Simulation summary

According to r²SCAN+rVV10, one Sr atom on free-standing monolayer 1H-MoS2 with a vacancy of one Mo and three of its S neighbours (cut from the upper face) (remark: not checked against measurements; leaving the opening costs more) has a through-sheet diffusion barrier from above, starting at the landing site of 2.11 eV and an out-of-plane diffusion barrier across the sheet from the bottom side, from the landing site of 2.19 eV.